WSiC2 in P3m1, No. 156 was studied in TPSS, where its density of states within about 0.2 eV of the Fermi energy equals 0.287 states/eV per atom and its average Fermi velocity equals 4.475 10⁵ m/s. Within WC, WMo in R-3m (on the lattice of NbMo) is found to have a density of states within about 0.2 eV of the Fermi energy of 0.769 states/eV per atom. LiTaNCl in P-6m2 was studied in r2SCAN, where its density of states within about 0.2 eV of the Fermi energy equals 0.500 states/eV per atom. Au3Cu3Sn2 in Pmm2, No. 25 was studied in PBEsol, where its density of states within about 0.2 eV of the Fermi energy equals 0.264 states/eV per atom. MgAgZn2 in Fm-3m was studied in r2SCAN, where its density of states within about 0.2 eV of the Fermi energy equals 0.222 states/eV per atom and its average Fermi velocity equals 13.37 10⁵ m/s. Within PBEsol, Fe3Co3Zn2C2 in P4mm, No. 99 (+2% biaxial strain in the (001) plane) is found to have a density of states within about 0.2 eV of the Fermi energy of 0.790 states/eV per atom, a DOS spin polarization near EF of -68.50 %, a largest on-site spin moment of 1.521 Bohr magnetons, a total energy per atom referenced to zero strain of 13.12 meV per atom and a mean in-plane stress σ∥ (positive = tensile) of 9.694 GPa. Within PBE, Mo6AlGa in Pm-3 is found to have a density of states within about 0.2 eV of the Fermi energy of 0.468 states/eV per atom. NbP in Fm-3m, No. 225 was studied in LDA, where its density of states within about 0.2 eV of the Fermi energy equals 0.758 states/eV per atom. Within r²SCAN+SOC, HfNb3N4 in Pm-3m is found to have a density of states within about 0.2 eV of the Fermi energy of 0.443 states/eV per atom. AlVO3 in R3c, No. 161 was studied in LDA, where its density of states within about 0.2 eV of the Fermi energy equals 0.693 states/eV per atom and its DOS spin polarization near EF equals 100 %. CsCl-type CdAg was studied in vdW-DF-C09, where its density of states within about 0.2 eV of the Fermi energy equals 0.246 states/eV per atom, its average Fermi velocity equals 14.85 10⁵ m/s, its polycrystalline shear modulus in the Voigt-Reuss-Hill approximation equals 27.44 GPa, its E_Hill equals 75.58 GPa, its elastic tensor component C11 equals 109.9 GPa and its elastic tensor component C12 equals 99.07 GPa. ordered Sn0.375Si0.625 in P3m1, No. 156 (on the lattice of Ge3Si5) was studied in PW91, where its density of states within about 0.2 eV of the Fermi energy equals 0.113 states/eV per atom. Within rev-vdW-DF2, Ge2Ga2Te5 in R3m, No. 160 is found to have a density of states within about 0.2 eV of the Fermi energy of 0.298 states/eV per atom. Within PBEsol, VMoN2 in P-6m2, No. 187 (on the lattice of NbMoN2) is found to have a density of states within about 0.2 eV of the Fermi energy of 0.472 states/eV per atom and an average Fermi velocity of 3.222 10⁵ m/s. Within PBE, CaY6Li in P-6m2, No. 187 is found to have a density of states within about 0.2 eV of the Fermi energy of 2.048 states/eV per atom, a polycrystalline shear modulus in the Voigt-Reuss-Hill approximation of 13.26 GPa, an E_Hill of 34.84 GPa, an elastic tensor component C11 of 53.28 GPa, an elastic tensor component C12 of 24.86 GPa and an elastic tensor component C13 of 16.13 GPa. rammelsbergite (NiAs2) in Pnnm (-1.6% biaxial strain in the (001) plane) was studied in r²SCAN+rVV10, where its density of states within about 0.2 eV of the Fermi energy equals 0.340 states/eV per atom. ordered Ta0.5Nb0.5N in Imm2, No. 44 (+1% uniaxial strain along [001]) was studied in AM05 (remark: doubtful), where its density of states within about 0.2 eV of the Fermi energy equals 0.072 states/eV per atom. Ti4CN3 in Cmmm, No. 65 (+2% biaxial strain in the (001) plane) was studied in r²SCAN+rVV10, where its density of states within about 0.2 eV of the Fermi energy equals 0.359 states/eV per atom. rock-salt NbC in Fm-3m, No. 225 (at 10 GPa) was studied in r2SCAN, where its density of states within about 0.2 eV of the Fermi energy equals 0.341 states/eV per atom and its average Fermi velocity equals 8.653 10⁵ m/s. PdIn in Pm-3m was studied in r2SCAN, where its density of states within about 0.2 eV of the Fermi energy equals 0.318 states/eV per atom and its average Fermi velocity equals 11.41 10⁵ m/s. CuO in P42/mnm, No. 136 was studied in r2SCAN, where its density of states within about 0.2 eV of the Fermi energy equals 0.970 states/eV per atom. Within r²SCAN+rVV10, VWS4 in P-6m2, No. 187 is found to have a density of states within about 0.2 eV of the Fermi energy of 0.141 states/eV per atom, a DOS spin polarization near EF of -57.48 % and a largest on-site spin moment of 0.959 Bohr magnetons. Within r2SCAN, PbTi2ZrO6 in R32, No. 155 is found to have a density of states within about 0.2 eV of the Fermi energy of 0.338 states/eV per atom, a DOS spin polarization near EF of 97.62 % and a largest on-site spin moment of 0.801 Bohr magnetons. Within PBEsol, Ru3Ir2Co in P-3m1, No. 164 (-1.5% uniaxial strain along [0001]) is found to have a density of states within about 0.2 eV of the Fermi energy of 1.058 states/eV per atom, a DOS spin polarization near EF of -5.99 %, a largest on-site spin moment of 1.187 Bohr magnetons, a total energy per atom referenced to zero strain of 5.768 meV per atom and a σ_uniaxial (tensile > 0) of -9.398 GPa. Within PBE, Sb2AlP3 in P-6m2, No. 187 is found to have a density of states within about 0.2 eV of the Fermi energy of 0.322 states/eV per atom. AlNbC2 in P3m1, No. 156 was studied in PBEsol, where its density of states within about 0.2 eV of the Fermi energy equals 0.160 states/eV per atom. Within TPSS, La2CoO4 in I4/mmm, No. 139 is found to have a density of states within about 0.2 eV of the Fermi energy of 0.289 states/eV per atom, a DOS spin polarization near EF of -69.92 % and a largest on-site spin moment of 1.299 Bohr magnetons. In the lab, La2CoO4 (Cmce) shows an ordered moment of 2.9 μB (for Co). Within r2SCAN, W2CoGa in Fm-3m, No. 225 is found to have a density of states within about 0.2 eV of the Fermi energy of 0.951 states/eV per atom, an average Fermi velocity of 3.813 10⁵ m/s, a DOS spin polarization near EF of -15.54 % and a largest on-site spin moment of 1.795 Bohr magnetons. Within LDA, ordered Si0.5Ge0.5 in P63/mmc, No. 194 is found to have a density of states within about 0.2 eV of the Fermi energy of 0.365 states/eV per atom. TiVN2 in R-3m was studied in PBEsol, where its density of states within about 0.2 eV of the Fermi energy equals 0.535 states/eV per atom and its average Fermi velocity equals 4.811 10⁵ m/s. Within PBE, ordered Ni3Ge0.5Si0.5 in P4/mmm, No. 123 (+1% uniaxial strain along [001]) (remark: doubtful) is found to have a density of states within about 0.2 eV of the Fermi energy of 0.491 states/eV per atom. Within PBE, BaTaO3 in Pm-3m, No. 221 is found to have a density of states within about 0.2 eV of the Fermi energy of 0.246 states/eV per atom.